Computed values

| Compound | Symmetry | System | Theory | Result |
|---|---|---|---|---|
| CsLaSTe | R3m | - | HSE06 | cell length a 4.516 Å; c-axis length 25.58 Å; ρ 4.757 g cm⁻³; nearest-neighbor distance averaged over all atoms 3.193 Å; minimum distance from La to its nearest neighbors 2.945 Å; maximum distance from La to its first-shell neighbors 3.226 Å |
| Sc2CoRh3Sn2 | Fmmm | +3% uniaxial strain along [100] | r2SCAN | cell length a 7.203 Å; unit-cell parameter b 8.421 Å; c-axis length 8.564 Å; ρ 8.885 g cm⁻³; nearest-neighbor distance averaged over all atoms 2.770 Å; minimum distance from Rh to its nearest neighbors 2.770 Å |
| BiSb3S3Te3 | Imm2 | pressurized to 6 GPa | r2SCAN | cell length a 3.687 Å; unit-cell parameter b 5.681 Å; c-axis length 24.22 Å; ρ 6.895 g cm⁻³; nearest-neighbor distance averaged over all atoms 2.782 Å; minimum distance from Te to its nearest neighbors 2.840 Å |
| SnPbGe4Si10 | Amm2 | +0.75% biaxial strain in the (010) plane | r2SCAN | cell length a 8.063 Å; unit-cell parameter b 7.970 Å; c-axis length 11.34 Å; ρ 4.089 g cm⁻³; nearest-neighbor distance averaged over all atoms 2.406 Å; minimum distance from Pb to its nearest neighbors 2.619 Å |
| Sc3P2Bi | P63/mmc | -3% axial strain in the [0001] direction | r2SCAN | cell length a 3.870 Å; c-axis length 19.48 Å; ρ 5.335 g cm⁻³; nearest-neighbor distance averaged over all atoms 2.694 Å; minimum distance from Sc to its nearest neighbors 2.617 Å; maximum distance from Sc to its first-shell neighbors 2.690 Å |
| Li3MgW2Pd18 | I4mm | - | r2SCAN | cell length a 5.506 Å; c-axis length 23.29 Å; ρ 10.95 g cm⁻³; nearest-neighbor distance averaged over all atoms 2.707 Å |
| ordered Sn1.5Si1.5C4 | R3m | pressurized to 1.5 GPa | r2SCAN | cell length a 3.246 Å; c-axis length 55.78 Å; ρ 5.251 g cm⁻³; nearest-neighbor distance averaged over all atoms 1.893 Å; minimum distance from C to its nearest neighbors 1.582 Å; maximum distance from C to its first-shell neighbors 2.199 Å |
| Ti5TaSb2 | P-4m2 | +1% axial strain in the [001] direction | r2SCAN | cell length a 5.189 Å; c-axis length 5.299 Å; ρ 7.724 g cm⁻³; nearest-neighbor distance averaged over all atoms 2.667 Å; minimum distance from Ti to its nearest neighbors 2.565 Å; maximum distance from Ti to its first-shell neighbors 3.333 Å |